Simulation summary

[MACE-MPA-0 (machine-learned potential)] Pt3Mg2Cu (P-3m1, #164): volume per atom = 15 Å3/atom
[optPBE-vdW] cubic monocalcium silicate perovskite (Pm-3m, #221), +4.5% equibiaxial strain in (110), other strain components zero: calculated minimum direct energy gap = 3.029 eV
[SevenNet-l3i5 (machine-learned potential)] ruthenia (P42/mnm, #136), +1.5% (110) biaxial strain: energy difference ΔE with respect to the unstrained lattice = 8.455 meV per atom, average in-plane normal stress (+ tensile, − compressive) = 8.223 GPa
[GGA-PBEsol] RuAgZn2 (P4/mmm, #123): volume per atom = 14 Å3/atom
[AM05] Ag3VTe4 (P-43m, #215), +2% (110) biaxial strain: wavenumber of the lowest-lying optical phonon at the Brillouin zone centre (negative if imaginary) = 38.12 cm^-1
[WC] Ag3Ge (Pm-3m): D(E) averaged from about 0.2 eV below to about 0.2 eV above E_F = 0.315 states/eV per atom, mean Fermi speed = 10.45 10⁵ m/s
[HSE06] Cs2SCl6 (Fm-3m, #225): calculated band gap = 3.0 eV
[r²SCAN] BaSrS2O8 (R-3), on the lattice of BaSrSe2O8: static relative permittivity = 10
[r²SCAN] CsRbSbF5 (Amm2, #38), +1.6% equibiaxial strain in (100), other strain components zero: energy difference ΔE with respect to the unstrained lattice = 1.364 meV per atom, average in-plane normal stress (+ tensile, − compressive) = 0.644 GPa
[r2SCAN+D3(BJ)] CdGaAlSSe3 (P1, #1): calculated band gap = 2.5 eV
[optB88-vdW] Mg2Sc6O (Fm-3m, #225): D(E) averaged from about 0.2 eV below to about 0.2 eV above E_F = 1.050 states/eV per atom
[PET-OMAD-S (machine-learned potential)] TaPd2 (I4/mmm, #139): ΔE_f = -0.5 eV/atom